Simulation summary

Q: What does HSE06-D3(BJ)//r²SCAN+rVV10 give for the reaction Br* + H* → HBr(g) (recombinative desorption) at two neighbouring rebonded atoms at a step's foot (Si-Br and Ge-H) on Si(001)-(2×1):Cl surface with SB steps of the rebonded type, bare only at the reaction site (surface cell area 4.73 nm²) (remark: r2SCAN+rVV10 missed its lab check on barriers; the saddle may be that of another motion)?
A: The forward reaction barrier, E_a,fwd is 2.32 eV, the reverse activation barrier measured from the adsorbed final state is 0.06 eV and the overall reaction barrier, maximum energy rise from any state to a subsequent state, including product desorption is 2.94 eV.

Q: What does ωB97M-V/SMD//B3LYP-D4 give for the Si-O bond-breaking step in wet etching of Ga silicate by aqueous HF (cluster model Si(OH)₃-OGa(OH)₂(H₂O)) (3 additional explicit water molecules, 1 M etchant, associative mechanism) (remark: this method missed its lab check; includes the metal's uptake of water; the metal may hold too few waters; forms with a further bridge, which can be much lower, were left out)?
A: The G(product complex) − G(separated reactants) at 25 °C is -9.1 kJ mol⁻¹.

Q: What does rev-vdW-DF2 give for the reaction Mo(CH2CHCH2)* + O* → Mo* + CH2CH(CH2)O* on Mo(111) (remark: the saddle has no imaginary mode on a rigid slab; the saddle is only one stage's, and another may be higher; DFT didn't follow the whole path)?
A: The stretched Mo-C bond length in the TS geometry (bond breaking) is 3.29 angstrom, the carbon-oxygen distance in the activated complex (bond being formed) is 1.47 angstrom, the Bader charge on the adsorbate in the transition state (net) is -1.53 e and the zero-point vibrational energy correction to the forward reaction barrier is 0.00 eV.

Task: estimate the r²SCAN result for Ge at the Σ7 (21-30)[0001] symmetric tilt grain boundary in hcp Ru (one solute atom per 0.61 nm²) (remark: this method missed its lab check).
Answer: minimum segregation energy over all sites, relative to a substitutional site in bulk Ru (negative if bound) -1.22 eV

Q: What does r²SCAN give for polar Pca2₁ ZrO₂ with cation-site fractions of 3.12% Gd and 3.12% Nb (no applied stress, random alloy modelled by one Zr₃₀GdNbO₆₄ SQS, single-domain, axis convention: 1 the longest axis, 3 parallel to P on the fluorite-referenced branch) (remark: not checked against measurements)?
A: The piezoelectric tensor component e33 is -1.58 C/m2, the piezoelectric tensor component e31 is -2.19 C/m2, the piezoelectric tensor component e32 is -1.98 C/m2, the piezoelectric tensor component e15 is -0.33 C/m2 and the piezoelectric tensor component e24 is 0.78 C/m2.

Task: estimate the r²SCAN-D4//PBE0-D3(BJ) result for the gas-phase reaction TeH(OSiMe3) → TeH + OSiMe3 (remark: not checked against measurements; spin-orbit coupling is treated only roughly).
Answer: BDE_298 240.4 kJ mol⁻¹

Task: estimate the RPBE//r²SCAN+rVV10 result for the etch step (*Ge)2(*SiF)SiF + HF(g) → (*Ge)(*SiF)SiF2 + *GeH (HF breaking the Si-Ge back bond; Ge in place of two of the site's Si neighbours) on Si(100)-(2×1), with one F on each dimer atom (1.18 nm² cell) (remark: r2SCAN+rVV10 missed its lab check on barriers).
Answer: E(TS) − E(adsorbed reactants) 1.44 eV, relative TS energy (separated reactants = 0) 1.44 eV and reverse activation barrier 1.60 eV

Task: estimate the BEEF-vdW on rescaled rev-vdW-DF2 geometries result for Si-terminated NbSi₂(10-12) with one Nb atom 1.2 Å below the surface replaced by Ru (remark: the same calculation in rev-vdW-DF2 missed its lab check on pure metals).
Answer: E_sub (Ru replacing Nb, solid Ru and Nb as references) 0.04 eV and energy change on moving the impurity to this site from an equivalent site 4.1 Å below the surface -0.62 eV

Task: estimate the PBE0-D4//rev-vdW-DF2 result for the sublimation Hf2(dmap)2(OiPr)6(s) → Hf2(dmap)2(OiPr)6(g) (molecular crystal, space group P-1, 2 formula units per primitive cell, hypothetical packing copied from the Zr analogue, an ordered model of a disordered crystal) (remark: the same calculation in rev-vdW-DF2 missed its lab check on differences between like compounds).
Answer: vibrationless sublimation energy Δ_subE at 0 K 128.8 kJ mol⁻¹, enthalpy of sublimation at 298 K, estimated as the static sublimation energy minus 2RT 123.9 kJ mol⁻¹ and D4 dispersion correction to the static sublimation energy 158.9 kJ mol⁻¹

Q: What does harmonic transition-state theory on optB88-vdW//rev-vdW-DF2 give for the decomposition of adsorbed Si(CH₃)₂(OC(CH₃)(CHC(CH₃)(O))) to adsorbed Si(CH₃)(OC(CH₃)(CHC(CH₃)(O))) and adsorbed CH₃ on Ni(111) (remark: the same calculation in rev-vdW-DF2 missed its lab check on barriers)?
A: The log10 of the rate constant of the forward reaction in s⁻¹ at 200 °C is 7.3, the log10 of the rate constant of the forward reaction in s⁻¹ at 300 °C is 8.2, the log10 of the rate constant of the forward reaction in s⁻¹ at 400 °C is 8.8 and the base-10 logarithm of the per-site reverse rate constant in s⁻¹ at 300 °C and unit coverages is 7.3.

Task: estimate the B3LYP-D4/C-PCM result for H₃PO₄-mediated Si–N bond hydrolysis in Si(NH₂)₃–NHSi(CH₃)₃ (SiCN cluster model) in water (3 additional explicit water molecules, 1 M etchant, associative mechanism) (remark: this method missed its lab check; the vibrations don't confirm a saddle; probably overstates the barrier, as another protonated group would leave first; ωB97M-V's Si-N barriers are far below those from measured etch rates).
Answer: Gibbs free energy increase at 25 °C between the two points that define the ωB97M-V barrier 94.0 kJ mol⁻¹

Task: estimate the HSE06 result for corundum-type gallium oxide.
Answer: Ga self-force constant along the softest principal axis 14.7 eV/Å², intermediate principal value of the onsite force-constant tensor Φ_ii of the gallium atom 19.1 eV/Å² and Ga self-force constant along the stiffest principal axis 19.1 eV/Å²

Task: estimate the r²SCAN+rVV10 on rev-vdW-DF2 geometries result for an ordered monolayer of the phosphonic acid C6H6F9O3P (R-PO(OH)2 → RPO3H* + H*, R = 1H,1H,2H,2H-perfluorohexyl, H* on a surface anion) on pristine (0001) face of the α polymorph of Al₂O₃ (coverage 3.41 molecules nm⁻², 2 per surface cell) (remark: not checked against measurements; protons moved, so the layer isn't quite the equation's product; includes a rearrangement of the surface).
Answer: grafting energy per molecule from the vapour onto the ungrafted surface (favourable when negative) -4.33 eV

Q: What does RPBE give for the Nb(110)/Rh(111) bcc/fcc interface (stack order bottom → top, 9:11 coincidence-lattice match, strained by at most 0.3%, twist angle 5° between consecutive crystals' close-packed rows) (remark: the same calculation in r2SCAN missed its lab check; an idealized interface)?
A: The Nb/Rh work of adhesion, Nb lower and Rh upper is 4.36 J/m2.

Task: estimate the B2GP-PLYP-D3(BJ)//ωB97X-D3(BJ) result for the gas-phase electron-impact dissociative ionization CoF₂(OH) + e⁻ → OH⁺ + CoF₂ + 2e⁻ (remark: not checked against measurements).
Answer: thermodynamic threshold energy at 0 K 14.82 eV

Q: What does r²SCAN+rVV10//rev-vdW-DF2 give for trigonal Ti₆O [P-31c, #163] (remark: not checked against measurements)?
A: The formation enthalpy is -0.9 eV per atom.

Q: What does LAK on r²SCAN geometries give for an O atom (bonded to 2 In and 2 Zn; 2.73 Å from the defect) at an O vacancy (charge 0; the missing O was bonded to 2 In and 2 Zn; nearest metals Zn at 1.7 Å, In at 1.8 Å, In at 2.1 Å, Zn at 2.9 Å and Zn at 3.5 Å) in amorphous In-Zn oxide (In:Zn = 1:2) (remark: such values missed their lab check; a learned potential made the glass; it may ionize in a larger cell)?
A: The ¹⁷O quadrupolar coupling constant C_Q is 1.69 MHz.

Q: What does r²SCAN+rVV10 give for a perovskite SrTiO₃/SrHfO₃ (111) superlattice (2 cation layers alternating with 2, unstressed Pc phase) (remark: not checked against measurements)?
A: The fractional contribution of oxygen to the valence band edge is 0.96, the normalised weight w_Ti at the conduction band edge is 0.83, the normalised weight w_Hf at the conduction band edge is 0.08 and the normalised weight w_O at the conduction band edge is 0.05.

Q: What does r²SCAN+rVV10//rev-vdW-DF2 give for the dissociation of adsorbed CHNH into adsorbed CNH and H on the Al/Sc-terminated Al₃Sc(111) surface (remark: the same calculation in rev-vdW-DF2 missed its lab check)?
A: The activation energy (E_a) relative to the adsorbed reactant state is 1.71 eV.

Task: estimate the r²SCAN result for Cl-for-Mo substitution at the CSL interface of tetragonal MoSi₂(110) and TiN(111) (N-terminated) (Γ = 1/0.71 atoms/nm², 4:9 interface supercell, twisted by 0.1°, TiN lattice strained 0.9% and 0.6%) (remark: this method missed its lab check; an idealized interface, with no sites tried inside the TiN; the fracture surfaces are metastable).
Answer: Rice-Wang change in work of separation per solute atom, solute on the MoSi₂ fracture surface (negative if embrittling) -5.70 eV and areal change in work of separation caused by the solute (negative if embrittling), solute on the MoSi₂ fracture surface -1.29 J/m2

Q: What does ωB97M-V//ωB97X-D3(BJ) give for the pre-reaction complex of the gas-phase ligand exchange WOF₄ + AlH₃ → WH(O)F₃ + AlH₂F (singlet spin state) (remark: not checked against measurements)?
A: The H_rel (298 K, separated reactants as zero) is -88.1 kJ mol⁻¹.

Q: What does ωB97X-D3(BJ) give for gaseous MoBr3Cl?
A: The dipole moment is 0.12 D.

Task: estimate the r²SCAN result for tetragonal (P42/nmc) Hf0.5Zr0.5O2 with Ge on 6.25% of the cation sites (clamped to the polar phase's (001) plane at +2% biaxial strain, in its own lowest orientation, one quasi-random Hf15Zr15Ge2O64 cell) (remark: not checked against measurements; the tetragonal cell is distorted, and is tetragonal only on average).
Answer: average ion-clamped dielectric constant ε_∞ 4.68

Q: What does r²SCAN give for an As dangling bond (backed by two Ga and one In) with added F near the interface of Al2O3 on In0.5Ga0.5As(110) (1.0 Å into the In0.5Ga0.5As from interface 2, the lower (110) face of In0.5Ga0.5As against Al2O3) (remark: one site in one model; the site was built around H, so may be tight; a lower structure may be missing; the passivant doesn't stay bonded at the defect; the defect moves or rebonds away from this site; not checked against measurements)?
A: The binding energy (positive if bound) relative to interstitial F 8.0 Å into the In0.5Ga0.5As (Fermi level at mid-gap of In0.5Ga0.5As) is 0.13 eV and the binding energy (positive if bound) relative to interstitial F 8.0 Å into the In0.5Ga0.5As (Fermi level at the CBM of In0.5Ga0.5As) is 0.13 eV.